Calculated properties

[r2SCAN+rVV10] Br8Na2NpPb (P2/m, No. 10): shortest Np–Br bond length = 2.76 Å, shortest Na–Br bond length = 2.82 Å, shortest Pb–Br bond length = 2.90 Å
[r2SCAN] Ge6PdY2 (Amm2, No. 38): shortest Pd–Ge bond length = 2.41 Å, shortest Ge–Ge distance = 2.47 Å, shortest Y–Ge bond length = 3.00 Å